- gallium(III) nitride, molybdenum at the gallium position, charge +2, spin 1/2, about Cs symmetry, nucleus: Ga with 4 N at 1.91 to 2.02 Å, 3.25 Å from the atom with the most spin, mean of 2 alike: HSE06 hybrid DFT (remark: the isotropic part lacks core polarization) isotropic hyperfine parameter a(⁶⁹Ga) 59.9 MHz, b(⁶⁹Ga) (axial hf term, A∥ = a + 2b) 4.62 MHz